Simulation summary

formula	symmetry	case	method	formation enthalpy [eV]
Ba2Ir3AgSn4	P-4m2, #115	neutral Ba vacancy, relative to the pure elements, supercell of 30 atoms	PBEsol	3.67